Simulation summary

The reaction O(surface) + H2S(g) → S(surface) + H2O(g) on initially bare α-Al2O3(1-102), after replacing 0.8 O per nm² by S (1.22 nm² surface cell) was studied in (RPA+rSE)@PBEsol//r²SCAN+rVV10 (remark: not checked against measurements), where its mean differential reaction energy over the range from zero to this coverage equals 0.75 eV. barium and niobium co-doped ZrO<sub>2</sub>, antipolar orthorhombic phase (Pbca), at 6.25% and 12.5% of cation sites, respectively (zero stress, one Zr<sub>26</sub>Nb<sub>4</sub>Ba<sub>2</sub>O<sub>64</sub> special quasirandom structure (SQS)) was studied in DFT-r2SCAN (remark: not checked against measurements), where its shortest pseudocubic lattice parameter equals 5.074 Å, its intermediate pseudocubic lattice parameter equals 5.133 Å and its longest pseudocubic lattice constant equals 5.301 Å. Within r²SCAN+rVV10, a silicon-on-antimony substitution in BiSbTe<sub>3</sub> (P2/m) (alloy with ordered site occupancies) is found to have a Q<sub>Bader</sub>(Si), q = +1 of 0.74 e and a Q<sub>Bader</sub>(Si), q = -1 of 0.44 e. the surface reaction AlH(CH<sub>3</sub>)F_ads → AlHF_ads + CH<sub>3</sub>_ads at the Al/Ru-terminated (110) surface of RuAl was studied in optB88-vdW//rev-vdW-DF2 (remark: the same calculation in rev-vdW-DF2 missed its lab check; only an estimate, as no saddle converged), where its intrinsic activation energy of the surface step, from the adsorbed reactant equals 0.19 eV and its apparent activation barrier, referenced to the gas-phase reactant equals -2.53 eV. Within binary-encounter-Bethe (BEB) theory on G0W0 levels//ωB97X-D3(BJ), gaseous MoSF3 (name: trifluorosulfidomolybdenum) (remark: not checked against measurements) is found to have a Maxwell-averaged electron ionisation rate coefficient ⟨σv⟩ at T<sub>e</sub> = 2 eV of 1.9e-16 m³/s, a Maxwell-averaged electron ionisation rate coefficient ⟨σv⟩ at T<sub>e</sub> = 3 eV of 1.7e-15 m³/s, a Maxwell-averaged electron ionisation rate coefficient ⟨σv⟩ at T<sub>e</sub> = 5 eV of 1.2e-14 m³/s and a Maxwell-averaged electron ionisation rate coefficient ⟨σv⟩ at T<sub>e</sub> = 10 eV of 6.7e-14 m³/s. A chromium-on-zirconium substitution in monoclinic ZrO<sub>2</sub> (charge +1, spin 1/2, about C1 symmetry, nucleus: Zr with 7 O at 2.06 to 2.31 Å, 3.33 Å from the atom with the most spin) was studied in PBEsol on HSE06 geometries (remark: not checked against measurements), where its ⁹¹Zr quadrupole coupling constant C<sub>Q</sub> equals -32.6 MHz. A phosphorus-on-silicon substitution neighboring a missing hafnium atom in HfSiO<sub>4</sub> (I4<sub>1</sub>/amd) (charge 0, spin 1/2, about C1 symmetry, nucleus: O with 1 Si at 1.63 Å and 2 Hf at 2.11 to 2.26 Å, 2.85 Å from the atom with the most spin) was studied in r²SCAN on HSE06 geometries (remark: this charge is never the stable one; in a test radical the isotropic part was over 25% off the all-electron value), where its ¹⁷O isotropic hyperfine coupling constant equals -3.96 MHz and its ¹⁷O dipolar hyperfine coupling T (A∥ = a<sub>iso</sub> + 2T) equals -3.54 MHz. An Al atom (in C4H10AlO; bonded to O and C, and to Si of the surface) of the adsorbed product of the step Si-H* + AlMe2(OiPr) → Si-AlMe(OiPr)* + CH4 on H:Si<sub>0.5</sub>Ge<sub>0.5</sub>(100)-(2×1) with both atoms of every dimer singly H-terminated (coverage = 0.82/nm2) was studied in r²SCAN ΔSCF on r²SCAN+rVV10 geometries (remark: not checked against measurements; one random arrangement of the alloy; the product may have lower forms), where its ΔE<sub>b</sub>(Al 2p3/2) relative to the Al site with bonds to O and 2 C in an isolated Me2Al(OiPr) molecule equals -1.34 eV, its initial-state part of the Al 2p3/2 shift (relative to Al bonded to O and 2 C in gaseous AlMe2(OiPr)) equals 0.80 eV and its ΔBE_fs(Al 2p3/2) relative to Al bonded to O and 2 C in gas-phase AlMe2(OiPr) equals -2.14 eV.